PBEsol + non-self-consistent spin-orbit coupling on rescaled r²SCAN geometries predicts that a free-standing 0.27 nm thick (110) film of Rh in Fm-3m (2 atomic layers, 300 K, current along [1-10]) (remark: not checked against measurements) has a ballistic conductance normalised to width of 6.96 G₀/nm, an area-specific ballistic conductance G$_{bal}$/A of 2.02 ×10¹⁵ S/m², an area-normalized ballistic conductance relative to bulk of 0.884 and a conductivity normalised by its bulk value at the same constant τ of 0.808.
RPBE on rescaled r²SCAN geometries predicts that a free-standing 1.12 nm thick (110) film of Mo in Im-3m (5 atomic layers, with 7.1 H atoms/nm² adsorbed in an ordered layer on the top face, 300 K, current along [001]) (remark: not checked against measurements) has a G$_{ball}$/W (ΔE$_F$ = -0.2 eV) of 16.0 G₀/nm, a G$_{ball}$/W (ΔE$_F$ = -0.1 eV) of 15.9 G₀/nm, a G$_{ball}$/W (ΔE$_F$ = +0.1 eV) of 17.4 G₀/nm and a G$_{ball}$/W (ΔE$_F$ = +0.2 eV) of 18.4 G₀/nm.
RPBE on rescaled r²SCAN geometries gives a free-standing 1.23 nm thick (111) film of CoSi2 in Fm-3m (12 atomic layers, both faces Si-terminated and cut 0.77 Å above the next Co layer, with 8.2 Cl atoms/nm² adsorbed in an ordered layer on the top face, 300 K, current along [1-21]) (remark: not checked against measurements) a ballistic conductance normalised to width of 10.9 G₀/nm, an area-specific ballistic conductance G$_{bal}$/A of 0.676 ×10¹⁵ S/m², an area-normalized ballistic conductance relative to bulk of 0.848, a conductivity normalised by its bulk value at the same constant τ of 0.662 and a ballistic conductance relative to the clean film along the same crystal direction of 0.814.
PBEsol + non-self-consistent spin-orbit coupling on rescaled r²SCAN geometries gives a freestanding 3.08 nm (100) film of Ir in Fm$\bar{3}$m (thickness 16 ML, temperature 300 K, current direction [001]) (remark: not checked against measurements) a G$_{ball}$/W (ΔE$_F$ = -0.2 eV) of 61.4 G₀/nm, a G$_{ball}$/W (ΔE$_F$ = -0.1 eV) of 61.8 G₀/nm, a G$_{ball}$/W (ΔE$_F$ = +0.1 eV) of 62.3 G₀/nm and a G$_{ball}$/W (ΔE$_F$ = +0.2 eV) of 63.3 G₀/nm.
PBEsol on rescaled r²SCAN geometries predicts that a freestanding 0.61 nm (110) film of NiAl in Pm$\bar{3}$m (3-atomic-layer slab, ordered N adsorption on the top side at a coverage of 8.6 × 10¹⁴ atoms/cm², conduction along [1$\bar{1}$0] at 300 K) (remark: not checked against measurements) has a ballistic conductance normalised to width of 3.86 G₀/nm, an area-specific ballistic conductance G$_{bal}$/A of 0.493 ×10¹⁵ S/m², an area-normalized ballistic conductance relative to bulk of 0.478, a conductivity normalised by its bulk value at the same constant τ of 0.192 and a ballistic conductance relative to the clean film along the same crystal direction of 0.558.
r2SCAN gives a freestanding 0.18 nm (010) film of Ni$_2$Si in Pnma (1 ML, T = 300 K, I ∥ [100]) (remark: not checked against measurements; magnetic here, unlike the bulk, perhaps spuriously) a ballistic conductance normalised to width of 2.82 G₀/nm, an area-specific ballistic conductance G$_{bal}$/A of 1.18 ×10¹⁵ S/m², an area-normalized ballistic conductance relative to bulk of 1.74, a conductivity normalised by its bulk value at the same constant τ of 2.75 and a percentage of ballistic conductance carried by majority-spin electrons of 64 %.
r2SCAN predicts that a freestanding 0.7 nm (10$\bar{1}$0) film of Ru in P6$_3$/mmc (6-layer slab, Ru-terminated on both sides with an as-cut outer interlayer spacing of 0.78 Å, ordered F adlayer on the top surface at 8.7 atoms/nm², transport along [0001] at 300 K) (remark: not checked against measurements; magnetic here, unlike the bulk, perhaps spuriously; functionals differ widely on its moments) has a ballistic conductance normalised to width of 7.86 G₀/nm, an area-specific ballistic conductance G$_{bal}$/A of 0.866 ×10¹⁵ S/m², an area-normalized ballistic conductance relative to bulk of 0.515, a conductivity normalised by its bulk value at the same constant τ of 0.238, a percentage of ballistic conductance carried by majority-spin electrons of 53 % and a ballistic conductance relative to the clean film along the same crystal direction of 0.764.
RPBE on rescaled r²SCAN geometries predicts that a freestanding 1.1 nm (111) film of TiN in Fm$\bar{3}$m (9 atomic layers, Ti-terminated on both sides, T = 300 K, transport along [10$\bar{1}$]) (remark: not checked against measurements) has a G$_{ball}$/W (ΔE$_F$ = -0.2 eV) of 7.19 G₀/nm, a G$_{ball}$/W (ΔE$_F$ = -0.1 eV) of 8.14 G₀/nm, a G$_{ball}$/W (ΔE$_F$ = +0.1 eV) of 9.64 G₀/nm and a G$_{ball}$/W (ΔE$_F$ = +0.2 eV) of 10.1 G₀/nm.
RPBE on rescaled r²SCAN geometries gives a freestanding 0.8 nm (0001) film of MoP in P$\bar{6}$m2 (5 atomic layers, Mo-terminated on both sides, ordered H adlayer of 5.5 atoms/nm² on the top surface, T = 300 K, transport along [11$\bar{2}$0]) (remark: not checked against measurements; functionals differ widely on its moments) a G$_{ball}$/W (ΔE$_F$ = -0.2 eV) of 7.42 G₀/nm, a G$_{ball}$/W (ΔE$_F$ = -0.1 eV) of 7.90 G₀/nm, a G$_{ball}$/W (ΔE$_F$ = +0.1 eV) of 5.43 G₀/nm and a G$_{ball}$/W (ΔE$_F$ = +0.2 eV) of 5.04 G₀/nm.
PBEsol on rescaled r²SCAN geometries predicts that a freestanding 0.78 nm (111) film of RuAl in Pm$\bar{3}$m (9 atomic layers, Al-terminated on both sides, ordered O adlayer of 6.5 atoms/nm² on the top surface, T = 300 K, transport along [1$\bar{2}$1]) (remark: not checked against measurements) has a G$_{ball}$/W (ΔE$_F$ = -0.2 eV) of 5.99 G₀/nm, a G$_{ball}$/W (ΔE$_F$ = -0.1 eV) of 5.20 G₀/nm, a G$_{ball}$/W (ΔE$_F$ = +0.1 eV) of 5.36 G₀/nm and a G$_{ball}$/W (ΔE$_F$ = +0.2 eV) of 5.97 G₀/nm.
PBEsol on rescaled r²SCAN geometries predicts that a freestanding 0.44 nm (100) film of CoSi in P2$_1$3 (8 atomic planes, Co/Si-terminated top and bottom, each cut 1.32 Å above the next Co/Si plane, 300 K, J ∥ lower-σ in-plane <100> axis) (remark: not checked against measurements; functionals differ widely on its moments) has a ballistic conductance normalised to width of 3.20 G₀/nm, an area-specific ballistic conductance G$_{bal}$/A of 0.566 ×10¹⁵ S/m², an area-normalized ballistic conductance relative to bulk of 7.48, a conductivity normalised by its bulk value at the same constant τ of 8.18 and a percentage of ballistic conductance carried by majority-spin electrons of 45 %.
RPBE on rescaled r²SCAN geometries predicts that a freestanding 0.76 nm (10$\bar{1}$0) film of WC in P$\bar{6}$m2 (6-atomic-layer slab, asymmetrically terminated, topmost layer C, 300 K, J ∥ [0001]) (remark: not checked against measurements; a lower magnetic state may have been missed; functionals differ widely on its moments) has a G$_{ball}$/W (ΔE$_F$ = -0.2 eV) of 8.59 G₀/nm, a G$_{ball}$/W (ΔE$_F$ = -0.1 eV) of 9.50 G₀/nm, a G$_{ball}$/W (ΔE$_F$ = +0.1 eV) of 9.99 G₀/nm and a G$_{ball}$/W (ΔE$_F$ = +0.2 eV) of 9.23 G₀/nm.
PBEsol on rescaled r²SCAN geometries predicts that a free-standing 0.54 nm thick (100) film of Cu in Fm-3m (3 atomic layers, 300 K, current along [001]) (remark: not checked against measurements) has a ballistic conductance normalised to width of 8.29 G₀/nm, an area-specific ballistic conductance G$_{bal}$/A of 1.20 ×10¹⁵ S/m², an area-normalized ballistic conductance relative to bulk of 1.08 and a conductivity normalised by its bulk value at the same constant τ of 1.04.
r2SCAN predicts that a free-standing 1.84 nm thick (111) film of Al in Fm-3m (8 atomic layers, 300 K, current along [10-1]) (remark: not checked against measurements) has a G$_{ball}$/W (ΔE$_F$ = -0.2 eV) of 27.6 G₀/nm, a G$_{ball}$/W (ΔE$_F$ = -0.1 eV) of 27.0 G₀/nm, a G$_{ball}$/W (ΔE$_F$ = +0.1 eV) of 25.9 G₀/nm and a G$_{ball}$/W (ΔE$_F$ = +0.2 eV) of 26.6 G₀/nm.
PBEsol + non-self-consistent spin-orbit coupling on rescaled r²SCAN geometries gives a freestanding 3.05 nm (110) film of Ag in Fm$\bar{3}$m (thickness 21 ML, temperature 300 K, current direction [001]) (remark: not checked against measurements) a ballistic conductance normalised to width of 29.7 G₀/nm, an area-specific ballistic conductance G$_{bal}$/A of 0.765 ×10¹⁵ S/m², an area-normalized ballistic conductance relative to bulk of 0.879 and a conductivity normalised by its bulk value at the same constant τ of 0.771.
r2SCAN gives a freestanding 1.77 nm (001) film of NbAs in I4$_1$md (non-symmetric slab, 12 layers of atoms with niobium topmost, at 300 K, current parallel to the less resistive <100> axis in the film plane) (remark: not checked against measurements; magnetic here, unlike the bulk, perhaps spuriously) a ballistic conductance normalised to width of 5.24 G₀/nm, an area-specific ballistic conductance G$_{bal}$/A of 0.229 ×10¹⁵ S/m², an area-normalized ballistic conductance relative to bulk of 4.55, a conductivity normalised by its bulk value at the same constant τ of 3.62 and a percentage of ballistic conductance carried by majority-spin electrons of 50 %.
RPBE on rescaled r²SCAN geometries predicts that a freestanding 1.89 nm (111) film of Al$_3$Sc in Pm$\bar{3}$m (thickness 8 ML, temperature 300 K, current direction [10$\bar{1}$]) (remark: not checked against measurements) has a ballistic conductance normalised to width of 9.34 G₀/nm, an area-specific ballistic conductance G$_{bal}$/A of 0.379 ×10¹⁵ S/m², an area-normalized ballistic conductance relative to bulk of 0.675 and a conductivity normalised by its bulk value at the same constant τ of 0.385.
RPBE on rescaled r²SCAN geometries gives a freestanding 1.24 nm (110) film of RuSi in Pm$\bar{3}$m (thickness 6 ML, temperature 300 K, current direction [1$\bar{1}$0]) (remark: not checked against measurements) a ballistic conductance normalised to width of 7.71 G₀/nm, an area-specific ballistic conductance G$_{bal}$/A of 0.478 ×10¹⁵ S/m², an area-normalized ballistic conductance relative to bulk of 1.08 and a conductivity normalised by its bulk value at the same constant τ of 0.784.
RPBE on rescaled r²SCAN geometries predicts that a freestanding 2.95 nm (110) film of RhAl in Pm$\bar{3}$m (thickness 14 ML, temperature 300 K, current direction [001]) (remark: not checked against measurements) has a G$_{ball}$/W (ΔE$_F$ = -0.2 eV) of 17.1 G₀/nm, a G$_{ball}$/W (ΔE$_F$ = -0.1 eV) of 18.3 G₀/nm, a G$_{ball}$/W (ΔE$_F$ = +0.1 eV) of 20.1 G₀/nm and a G$_{ball}$/W (ΔE$_F$ = +0.2 eV) of 22.6 G₀/nm.
RPBE on rescaled r²SCAN geometries predicts that a free-standing 1.17 nm thick (110) film of Ta in Im-3m (5 atomic layers, 300 K, current along [001]) (remark: not checked against measurements) has a G$_{ball}$/W (ΔE$_F$ = -0.2 eV) of 26.5 G₀/nm, a G$_{ball}$/W (ΔE$_F$ = -0.1 eV) of 25.1 G₀/nm, a G$_{ball}$/W (ΔE$_F$ = +0.1 eV) of 22.8 G₀/nm and a G$_{ball}$/W (ΔE$_F$ = +0.2 eV) of 22.1 G₀/nm.
RPBE on rescaled r²SCAN geometries predicts that a free-standing 2.92 nm thick (110) film of W in Im-3m (13 atomic layers, 300 K, current along [1-1-1]) (remark: not checked against measurements) has a G$_{ball}$/W (ΔE$_F$ = -0.2 eV) of 32.9 G₀/nm, a G$_{ball}$/W (ΔE$_F$ = -0.1 eV) of 33.1 G₀/nm, a G$_{ball}$/W (ΔE$_F$ = +0.1 eV) of 39.1 G₀/nm and a G$_{ball}$/W (ΔE$_F$ = +0.2 eV) of 42.5 G₀/nm.
PBEsol on rescaled r²SCAN geometries gives a freestanding 0.78 nm (001) film of MoSi$_2$ in I4/mmm (6-atomic-layer slab, both surfaces Si-terminated, unrelaxed spacing of 1.29 Å to the subsurface Mo layer, ordered O adlayer (9.7 atoms/nm²) on the top surface, T = 300 K, transport along [110]) (remark: not checked against measurements; partly reconstructed from the ideal cut) a G$_{ball}$/W (ΔE$_F$ = -0.2 eV) of 4.29 G₀/nm, a G$_{ball}$/W (ΔE$_F$ = -0.1 eV) of 3.62 G₀/nm, a G$_{ball}$/W (ΔE$_F$ = +0.1 eV) of 3.28 G₀/nm and a G$_{ball}$/W (ΔE$_F$ = +0.2 eV) of 4.77 G₀/nm.